Computed values

formula & space group & functional & result \\
\hline
RbGaSi7P2 & P21/c & HSE06 & calculated smallest valence-to-conduction band separation at the same k-point 1.40 eV; ρ 2.89 g/cm³; decomposition energy (negative if stable) 27 meV atom⁻¹ \\
cadmium beryllium telluride (CdBe$_2$Te$_3$) & #9 & r2SCAN+rVV10 & E$_{form}$ -0.45 eV/atom \\